Calculated properties

| Crystal | System | Method | Remark | Result |
|---|---|---|---|---|
| HfO$_2$(001) (monoclinic phase, bare surface) | etch step *HfCl + HCl(g) → *HfCl-Cl + H (on 1 O) (HCl splitting its H-Cl bond; once the site has reacted with 1 HCl), periodic surface cell, 1.06 nm² in area | r2SCAN+rVV10 | the surface is metastable, as it has a lower form | Hf-Cl distance at the transition state (a bond that the reaction forms) 3.12 Å; Cl-H distance at the transition state (a bond that the reaction breaks) 1.42 Å; lower bound on the transition state's imaginary frequency 226 cm-1 |
| amorphous indium gallium zinc oxide with an atomic ratio of In:Ga:Zn = 5:1:6 | O atom (bonded to 3 In and 1 Zn; 3.32 Å from the defect) at an O vacancy holding one H (charge +1; as H on metal; the missing O was bonded to 2 In and 2 Zn; nearest metals Zn at 2.0 Å, In at 2.3 Å, Zn at 2.4 Å, In at 2.5 Å and Zn at 2.9 Å) | DFT (r2SCAN) | such values missed their lab check; a learned potential made the glass | quadrupole coupling C_Q of ¹⁷O -2.26 MHz; field-gradient asymmetry η 0.55 |
| bare Mo(110) | MoO2Cl2 adsorbed on a full inhibitor layer of (dimethylamino)trimethylsilane (bound by SiMe3(NMe2) → SiC5H14N* + ½ H2; 2.0 per nm²), less one molecule per cell,, 1.54 nm² cell | r2SCAN+rVV10 | - | shortest distance from the molecule's O to the surface's Mo 2.10 Å; shortest distance from the molecule's Mo to the surface's Mo 2.47 Å; height of the precursor's Mo above the undisturbed layer's top heavy atom -2.9 Å; net Bader charge of the adsorbed molecule -2.63 e |
| step in which adsorbed TaF$_5$ and adsorbed SiCl$_3$ react to give adsorbed TaF$_4$ and adsorbed SiCl$_3$F on Si-terminated TaSi$_2$(10-12) | - | harmonic transition-state theory on RPBE//rev-vdW-DF2 | further bonds break past the saddle | log10 of the forward rate constant in s⁻¹ (200 °C, per site at unit coverages) -1.0; log10 of the forward rate constant in s⁻¹ (300 °C, per site at unit coverages) 1.2; log10 of the forward rate constant in s⁻¹ (400 °C, per site at unit coverages) 2.8; log10 of the backward rate constant in s⁻¹ (300 °C, per site at unit coverages) 0.6 |
| bare monoclinic ZrO2(-111) | O atom (bonded to Mo) of intact adsorbed MoO2Cl2, coverage 0.75 per nm² | PBEsol ΔSCF on r2SCAN+rVV10 geometries | not checked against measurements; at best metastable, as a reacted form is lower | core-level O 1s binding-energy shift (relative to O bonded to Mo in gaseous MoO2Cl2) -2.50 eV |
| amorphous indium gallium zinc oxide with an atomic ratio of In:Ga:Zn = 2:1:1 | Zn atom (bonded to 5 O; to 4 O without the defect; 2.29 Å from the defect) at interstitial H (charge -1; as a hydroxyl; nearest metals Zn at 2.1 Å, Zn at 2.3 Å, Ga at 2.3 Å, In at 2.7 Å and In at 3.0 Å) | LAK on r2SCAN geometries | such values missed their lab check; a learned potential made the glass; it may ionize in a larger cell; metals trap two of the electrons, and in HSE06 such forms are almost never as stable as charge +1 | quadrupole coupling C_Q of ⁶⁷Zn 18.0 MHz |
| atomic F adsorbed on bare α-Al2O3(0001) | coverage 0.73 per nm² | RPBE-D3//r2SCAN+rVV10 | not checked against measurements; the gap nearly closes, so it's sensitive to the cell and method | adsorption energy (negative if bound) -3.61 eV; adsorption energy (against half a free F2 molecule) -2.63 eV |
| bare W(110) substrate | ordered monolayer of the carboxylic acid C9H18O2 (R-COOH → RCOO* + ½ H2, R = octyl), 4.72 molecules/nm², 1 per cell | r2SCAN+rVV10 on rev-vdW-DF2 geometries | this kind of calculation missed its lab check; such changes were mostly too negative | change in work function on coating -2.42 eV |
| CH$_2$CHCH$_2$O on Co(0001) | - | r2SCAN+rVV10//rev-vdW-DF2 | the same calculation in rev-vdW-DF2 missed its lab check | formation energy (against CH4(g), H2O(g) and H2(g)) 2.45 eV |
| gas-phase ion-pair formation e⁻ + HfCl2(NMe2) → HfCl2⁺ + NMe2⁻ + e⁻ | - | PBE0-D3(BJ)//ωB97X-D3(BJ) | not checked against measurements | thermochemical threshold energy at 0 K 11.11 eV |
| A-lanthanum oxide | P atom occupying an O lattice site, occupying 2d with 4 La and 3 O neighbours at an average 2.60 Å | r2SCAN with HSE06 band edges | r2SCAN misplaces the host's 4f levels; an unsure finite-size correction; the host's gap may be too narrow; this method missed its lab check | transition level above valence band (+5/-1) 2.94 eV; transition level below conduction band (+5/-1) 2.35 eV |
| Ru_5 cluster on a 1T-SnS$_2$ monolayer | most stable structure that is 3D or stands on the surface | r2SCAN+rVV10 | - | shortest Ru-Ru distance within the cluster 2.43 Å; shortest distance to a surface S atom 2.19 Å; net Bader charge on the cluster 1.14 e; net Hirshfeld spin moment on the cluster 2.2 μB; adhesion energy against the free cluster frozen in this shape (positive if bound) 10.61 eV |
| amorphous indium gallium zinc oxide with an atomic ratio of In:Ga:Zn = 1:2:1 | Ga atom (with a share of the trapped electrons; neighbours O at 1.84, 1.86 and 1.99 Å; nearest metal Ga at 2.47 Å; 1.64 Å from the defect) at an O vacancy (charge 0; the missing O was bonded to 3 Ga; nearest metals Ga at 1.6 Å, Ga at 1.6 Å, Ga at 2.4 Å, Ga at 3.2 Å and Zn at 3.4 Å) | LAK ΔSCF on r2SCAN geometries | not checked against measurements; a learned potential made the glass | core-level Ga 2p binding-energy shift (relative to its element's mean in the defect-free film) -0.56 eV |
| the gas-phase reaction ZrEt4 + NH3 → ZrEt3(NH2) + C2H6 | - | r2SCAN-D4//PBE0-D3(BJ) | not checked against measurements | reaction enthalpy at 298 K -121.4 kJ/mol |
| amorphous InGaZnO$_4$ quenched at 3 K/ps | In atom (bonded to 5 O at 2.06 to 2.31 Å) (the lower in coupling of 2 such), no defects, quench #5 | r2SCAN with semicore states | such values missed their lab check, which had only other elements; a learned potential made the glass | quadrupole coupling C_Q of ¹¹⁵In 229 MHz |
| isolated neutral B–Bi atom pair | collision: head-on, energy: CM frame, electronic state: lowest found | scalar-relativistic LDA | not checked against measurements; lacks spin-orbit coupling, which matters here | distance of closest approach (at 1 eV) 1.564 Å; distance of closest approach (at 3 eV) 1.494 Å; distance of closest approach (at 10 eV) 1.342 Å; distance of closest approach (at 30 eV) 1.135 Å; distance of closest approach (at 100 eV) 0.875 Å |